Calculated properties

Formula  Symmetry  System  Method  Calculated min. direct gap [eV]
monoclinic scandium aluminum nitride Sc$_2$AlN$_3$  C2/m  under uniaxial strain of -1.5% in the [100] direction  DFT-PBE  0.919